compound  space group  method  volume per atom [Å³ per atom]
Ba₂NbO₄  I4/mmm, #139  BEEF-vdW  17
Hg3ZnSTe3  R3m  LDA  29